Computed values

[rev-vdW-DF2//r2SCAN+rVV10] hydrogen-terminated Si(111) surface, reaction SiHCl3(g) + H* → SiHCl2* + HCl(g) (exchange with a surface group; the two bonds swap partners) at a surface Si atom, periodic cell with a 1.15 nm² cross section (remark: not checked against measurements): E(TS) − E(adsorbed reactants) = 2.03 eV, saddle-point energy relative to the reactant asymptote = 1.76 eV, E_a,rev (from adsorbed products) = 1.48 eV, overall kinetic barrier (largest E_later − E_earlier over all pairs of states, counting desorption) = 2.03 eV
[HSE06-D3(BJ)//r2SCAN+rVV10] OH-terminated α-cristobalite SiO2(101) with 4.9 OH nm⁻² as single silanols, reaction O-H* + TiI4 → O-TiI3* + HI (first ligand exchange), periodic cell with a 1.63 nm² cross section (remark: r2SCAN+rVV10 missed its lab check on barriers): E(TS) − E(adsorbed reactants) = 0.71 eV, saddle-point energy relative to the reactant asymptote = -0.30 eV, E_a,rev (from adsorbed products) = 0.78 eV, overall kinetic barrier (largest E_later − E_earlier over all pairs of states, counting desorption) = 0.71 eV